DFT results

1. orthorhombic Cd4HgS4Te (Imm2), (100) surface plane, 8.5 Å slab: HSE06 theoretical minimum direct band gap 1.635 eV